Simulation summary

## Al3PN2 [Cmc21]
DFT-PBEsol results
mean distance from P to its 4 nearest neighbours: 2.352 Å